tetragonal Au3PSe4 in I-42m by GGA-PBEsol (remark: without LO-TO splitting) -> highest phonon wavenumber at q = 0 (without LO–TO splitting) 314 cm-1